Calculated properties

CsRbPdSe2 (Imm2) | DFT-HSE06 | energy relative to the C2/m ordering with 71% unlike pairs 0.751 meV/atom